Within DFT-r2SCAN, the ruthenium diboride (100) surface (space group Pmmn) (film 7.1 angstroms in thickness) is found to have an average nearest-neighbor distance of 1.881 Å, a z_max − z_min of the slab's atomic positions of 5.572 Å and a minimum atomic pair distance r_min of 1.712 Å.